{"compound": "amorphous In-Ga-Zn oxide (In:Ga:Zn = 1:3:2)", "system": "O atom (bonded to 1 Ga and 2 Zn; 2.77 Å from the defect) at an O vacancy holding two H (charge 0; as two H on metals; the missing O was bonded to 2 Ga and 2 Zn; nearest metals Zn at 1.9 Å, Ga at 2.0 Å, Ga at 2.1 Å, Zn at 2.4 Å and Zn at 3.4 Å)", "method": "r2SCAN", "remark": "such values missed their lab check; a learned potential made the glass", "C_Q(¹⁷O) [MHz]": 4.16, "EFG asymmetry parameter η": 0.79}
{"compound": "aluminum vacancy (V_Al) in the vicinity of the Al2O3/Al0.25Ga0.75N(0001) interface", "system": "3.4 Å into the Al0.25Ga0.75N from interface 1 (Ga-face (0001) Al0.25Ga0.75N against Al2O3), site bonded to 4 N", "method": "HSE06", "remark": "one site in one model; this method missed its lab check", "isotropic HFCC (14N) of the atom with the largest spin population, charge state -1 [MHz]": 18.7}
{"compound": "hafnon (hafnium orthosilicate)", "system": "Si_Hf–Si_Hf pair, charge +2, spin 1, about C1 symmetry, nucleus: O with 1 Si at 1.70 Å and 1 Hf at 2.36 Å, with the most spin", "method": "r2SCAN on HSE06 geometries", "remark": "in a test radical the isotropic part was over 25% off the all-electron value", "¹⁷O hyperfine coupling (Axx + Ayy + Azz)/3 [MHz]": -44.9, "electron–nuclear dipolar coupling constant T for ¹⁷O (A∥ = A_iso + 2T) [MHz]": -61.1}
{"compound": "MoF5* → MoF4* + F* on Mo(110) already carrying 3.6 × 10¹⁴ C2H5/cm²", "system": "slab area 1.12 × 10⁻¹⁴ cm² per cell", "method": "harmonic transition-state theory on RPBE//rev-vdW-DF2", "remark": "may be too fast, as any rise to the separated fragments isn't counted", "log10 of the reactive sticking coefficient at 300 °C, neglecting site blocking by the layer": 0.0}
{"compound": "4H-carborundum", "system": "As_Si–Cl_C pair, hexagonal-site C plus hexagonal-site Si, spin moment 1 μB at q = +1, 0 μB at q = 0", "method": "r2SCAN", "remark": "depends on the cell's size; from an extrapolated curve; such barriers missed their lab check, and real ones can be far lower", "classical h⁺ capture barrier (CCD curve crossing, q_initial = 0) [eV]": 1.34}
{"compound": "cubic yttrium(III) oxide", "system": "V_Y–H_i pair, charge -1, spin 1/2, on the Y site with 6 O at a mean 2.28 Å, about C1 symmetry, nucleus: Y with 6 O at 2.19 to 2.31 Å, 2.29 Å from the atom with the most spin", "method": "r2SCAN on HSE06 geometries", "remark": "this charge is never the stable one", "∫(ρ↑ − ρ↓) dV over the atom's Voronoi cell [electrons]": -0.012}
{"compound": "CO adsorbed on fluorinated wurtzite ZnO(0001), with 5.6 bridging F per nm²", "system": "non-dissociative adsorption, θ = 0.92 nm⁻²", "method": "RPBE-D3//r2SCAN+rVV10", "remark": "not checked against measurements; the slab has an unscreened polarization field", "ΔE_ads (negative means binding) [eV]": -0.35}
{"compound": "gas-phase reaction Hf(MeCp)2(CH3)2 + cyclo[NHSiH2NHSiH2] → Hf(NHSiH2NHSiH2CH3)(MeCp)2(CH3)", "system": "second reactant: a molecular model of a silazane ring of two Si; surface modeled: silicon nitride", "method": "transition-state theory with Eckart tunneling on ωB97M-V//ωB97X-D3(BJ)", "remark": "not checked against measurements; a structure keeps a stray imaginary mode", "log10 P_rxn (per collision, T = 100 °C, high-pressure limit)": -15.0, "log10 P_rxn (per collision, T = 200 °C, high-pressure limit)": -13.5, "log10 P_rxn (per collision, T = 300 °C, high-pressure limit)": -12.6, "log10 P_rxn (per collision, T = 400 °C, high-pressure limit)": -11.9}